Q: What does MACE-MPA-0 (machine-learned potential) give for ZnCo3N (Pm-3m)?
A: The highest zone-centre vibration of the computed cell is 500.5 cm⁻¹.

Task: estimate the HSE06 result for K₂SeSO₈ (P1) (remark: doubtful: it relaxed to a cell whose proportions differ from the given one's by over 8%).
Answer: highest zone-centre vibration of the computed cell 1306 cm⁻¹ and energy of mixing from KSO4 and KSeO4 in the P-1 structure 1.733 meV/atom

Task: estimate the PET-OMAD-S+D3(BJ) (machine-learned potential) result for AuCuC₈N₆ (Cm) (remark: doubtful: it relaxed to a cell whose proportions differ from the given one's by over 8%).
Answer: highest zone-centre vibration of the computed cell 2283 cm⁻¹ and energy of mixing from CuC4N3 and AuC4N3 in the Ima2 structure 35.87 meV/atom

Q: What does r2SCAN+D3(BJ) give for PtSnS₂SeTe (P1)?
A: The highest zone-centre vibration of the computed cell is 303.9 cm⁻¹ and the energy of mixing from Pt2S2SeTe and Sn2S2SeTe in the Pm structure is -8.342 meV/atom.

Task: estimate the r2SCAN+D3(BJ)-ATM result for CsI₂Cl (R3̄m).
Answer: highest zone-centre vibration of the computed cell 183.9 cm⁻¹

Task: estimate the PET-OMat-S (machine-learned potential) result for CoSn₂ (cobalt distannide) (I4/mcm).
Answer: highest zone-centre vibration of the computed cell 214.2 cm⁻¹

Q: What does PBEsol give for LuNbO₄ (lutetium orthoniobate) (C2/m)?
A: The highest zone-centre vibration of the computed cell is 847.2 cm⁻¹.

Q: What does r2SCAN give for CdSnAsBi (I2₁2₁2₁)?
A: The highest zone-centre vibration of the computed cell is 197.6 cm⁻¹.

Q: What does LDA give for GaInZnTe₂Se₂ (C2)?
A: The highest zone-centre vibration of the computed cell is 230.6 cm⁻¹ and the energy of mixing from ZnIn2Te2Se2 and ZnGa2Te2Se2 in the C2 structure is 6.919 meV/atom.

Task: estimate the PBEsol result for BiLu₃Sb₂O₆ (C2/m).
Answer: highest zone-centre vibration of the computed cell 562.0 cm⁻¹

Task: estimate the SevenNet-0 (machine-learned potential) result for NbCaNO₂ (I4cm).
Answer: highest zone-centre vibration of the computed cell 892.9 cm⁻¹

Task: estimate the PBEsol result for ZnMg₂Te₃ (Cmc2₁).
Answer: highest zone-centre vibration of the computed cell 254.0 cm⁻¹ and energy of mixing from ZnTe and MgTe in the P63mc structure 9.785 meV/atom